1. tetragonal CaNi₂P₂ in I4/mmm: r2SCAN density ρ 5.17 g/cm³, formation energy with respect to competing phases -43 meV atom⁻¹, cohesive energy of the solid 4.56 eV atom⁻¹, DOS at the Fermi level 0.41 per eV per atom
2. PbFCl-type strontium fluorobromide: HSE06 calculated minimum direct band gap 6.47 eV
3. cubic SrSn₃ in Pm-3m: r2SCAN, from the optical spectrum intraband plasma energy ħω_p 4.70 eV
4. tetragonal CaMgOs₂Si₂ in P4mm: r2SCAN density ρ 7.52 g/cm³, cohesive energy of the solid 5.32 eV atom⁻¹, DOS at the Fermi level 0.365 per eV per atom